DFT results

ZrO2(-111) (monoclinic, hydroxylated, bridging OH at 4.5 nm⁻²), surface O atom (bonded to 3 Zr, and to Hf of the adsorbate; 0.9 Å below the adsorbate-free surface's top heavy atom) beside intact adsorbed HfF4, areal coverage of 0.75 per square nanometer
functional: r²SCAN on r²SCAN+rVV10 geometries
remark: a bond of the surface opens
Bader charge of O (ground state): -1.36 e
Bader charge of O (with the core hole, counting its charge): -0.83 e

(2×2)-O_fcc/Ir(111) at θ_O = 0.25, surface O atom (bonded to Ir, and to Nb of the adsorbate; 0.7 Å above the adsorbate-free surface's top heavy atom) beside intact adsorbed NbCl5, areal coverage of 0.98 per square nanometer
functional: r²SCAN on r²SCAN+rVV10 geometries
remark: partly dissociated, with a bond stretched by over 18%; at best metastable, as a reacted form is lower; a bond of the surface opens
Bader charge of O (ground state): -0.95 e
Bader charge of O (with the core hole, counting its charge): -0.66 e

hydroxylated (010) face of beta-Ga2O3 bearing 5.8 terminal and 5.8 bridging OH groups per square nanometer, surface O atom (bonded to 2 H and Ga; 0.1 Å below the adsorbate-free surface's top heavy atom) beside intact adsorbed MoF6, areal coverage of 0.73 per square nanometer
functional: r²SCAN on r²SCAN+rVV10 geometries
remark: at best metastable, as a reacted form is lower; a bond of the surface opens
Bader charge of O (ground state): -1.27 e
Bader charge of O (with the core hole, counting its charge): -1.03 e

hydroxyl-covered wurtzite-type ZnO(0001) bearing 5.6 bridge-bonded OH groups per square nanometer, O atom (bonded to C, and to Zn of the surface; O-C 1.17 Å, O-surface Zn 2.27 Å) of intact adsorbed Mo(CO)6, areal coverage of 0.92 per square nanometer
functional: r²SCAN on r²SCAN+rVV10 geometries
remark: the slab has an unscreened polarization field; a bond of the surface opens
Bader charge of O (ground state): -1.24 e
Bader charge of O (with the core hole, counting its charge): -0.77 e
adsorbate's gain of Bader electrons with the core hole (which overstates the charge transfer): 0.16

hexagonal La2O3 (space group P-3m1), Hf at the La position adjacent to H in an interstitial position, charge state 0, at the O site coordinated by 4 La at 2.37–2.45 Å
functional: DFT-r2SCAN
Bader charge of O (one atom 1.2 Å from the defect's centre): -1.37 e
Bader charge of La (one atom 1.9 Å from the defect's centre): 2.08 e
Bader charge of O (one atom 2.0 Å from the defect's centre): -1.36 e
Bader charge of O (mean over 2 atoms 2.8 Å from the defect's centre): -1.38 e
Bader charge of O (mean over 2 atoms 3.1 Å from the defect's centre): -1.35 e
Bader charge of La (mean over 2 atoms 3.3 Å from the defect's centre): 2.08 e

(101) face of alpha-cristobalite SiO2 carrying 4.9 hydroxyls per square nanometre as single silanols, O atom (in ClOV; bonded to V; accepting an H bond from O) of the adsorbed product of the step O-VOCl2* + H → O-VOCl* + HCl (earlier: VOCl3 binds at O-H and loses Cl as HCl), areal coverage of 0.61 per square nanometer
functional: r²SCAN on r²SCAN+rVV10 geometries
remark: the product may have lower forms
Bader charge of O (ground state): -0.85 e
Bader charge of O (with the core hole, counting its charge): -0.53 e
adsorbate's gain of Bader electrons with the core hole (which overstates the charge transfer): 0.34

OH-terminated amorphous InGaZnO4 (6.9 OH nm⁻²), surface O atom (bonded to Ga and In, and to Ta of the adsorbate; 0.4 Å below the adsorbate-free surface's top heavy atom) beside the adsorbed product of the step O-Ta(NtBu)(NEt2)2* + H2O → O-Ta(NtBu)(NEt2)(OH)* + HNEt2 (earlier: Ta(NtBu)(NEt2)3 binds at O-H and loses NEt2 as HNEt2), areal coverage of 0.86 per square nanometer
functional: r²SCAN on r²SCAN+rVV10 geometries
remark: one small patch, and a learned potential made the glass; the surface is metastable, as it has a lower form; the product may have lower forms
Bader charge of O (ground state): -1.25 e
Bader charge of O (with the core hole, counting its charge): -0.78 e

hydroxylated monoclinic HfO2(-111), with 2.3 terminal OH and 2.3 bridging OH per nm², surface O atom (bonded to H and Hf, and to Ta of the adsorbate; 0.1 Å above the adsorbate-free surface's top heavy atom) beside the adsorbed product of the step O-H* + Ta(NMe2)5 → O-Ta(NMe2)4* + HNMe2, coverage 0.76 per nm²
functional: r²SCAN on r²SCAN+rVV10 geometries
remark: the product may have lower forms
Bader charge of O (ground state): -1.30 e
Bader charge of O (with the core hole, counting its charge): -0.83 e